Simulation summary

CaF2 [Fm-3m], (Na_Ca + F_i) complex, charge 0, Cs symmetry | RPBE at r2SCAN's lattice (remark: the structure may be metastable in r2SCAN; the structure changed as it relaxed) | length of the defect's shortest fluorine–fluorine bond in a supercell of 72 sites with one k-point 1.728 Å | ⟨d(Na–F)⟩ (defect Na, 3 neighbors, 72-site cell, 1 k-point) 2.205 Å